F⁻-mediated splitting of WO2(OH)-OWO2OH (WO3 model cluster) at its W–O bond under aqueous conditions, no extra explicit H2O, [etchant] = 1 M, pathway where the new group coordinates to the metal first | PBE0-D3(BJ)/SMD//B3LYP-D4 (remark: this method missed its lab check; the metal has fewer neighbors than in many solids, so may react far more easily than its film; the metal may hold too few waters; with so few waters the barrier may be far off; ωB97M-V's barriers on metals are below measured ones; forms with a further bridge, which can be much lower, were left out) | Δ‡G at 25 °C (greatest increase from the reactants or any preceding local minimum) 26.0 kJ mol⁻¹ | log10 of the per-bond transition state theory rate in s⁻¹ at 25 °C in 1 M etchant 8.2
gaseous MoO2Cl(OiPr), name: chloro(isopropoxo)dioxomolybdenum | binary-encounter-Bethe (BEB) theory on G0W0 levels//ωB97X-D3(BJ) (remark: not checked against measurements) | rate coefficient for ionization by electron impact (Maxwell–Boltzmann distribution, k_BT_e = 2 eV) 2.4e-16 m³/s | rate coefficient for ionization by electron impact (Maxwell–Boltzmann distribution, k_BT_e = 3 eV) 2.6e-15 m³/s | rate coefficient for ionization by electron impact (Maxwell–Boltzmann distribution, k_BT_e = 5 eV) 2.1e-14 m³/s | rate coefficient for ionization by electron impact (Maxwell–Boltzmann distribution, k_BT_e = 10 eV) 1.2e-13 m³/s
ZnO (hexagonal, P63mc) with 6.25% Ta occupancy on the Zn site (2.6×10²¹ cm⁻³), dopants neutral and periodically arranged, cell fixed at undoped r2SCAN, Wyckoff site symmetry 1, no SOC | HSE06 on r2SCAN geometries (remark: not checked against measurements; the host is distorted throughout the cell; another form is close in energy, and other methods may prefer it; its carriers are neither clearly free nor bound; the conduction band edge is ill-defined) | doping-induced shift of the lowest level of the split conduction band edge -1.244 eV | spectral weight (split conduction band edge, lowest level) 54 % | energy shift on doping of the second-lowest component of the split conduction band minimum 0.893 eV | fraction of conduction-band-edge spectral weight in the second lowest of the split levels 31 %
Ta5N6 (P63/mcm, No. 193), Sc at an interstitial site (Sc_i) | RPBE on r2SCAN geometries (remark: not checked against measurements) | E_sol(Sc) vs. bulk Sc -0.92 eV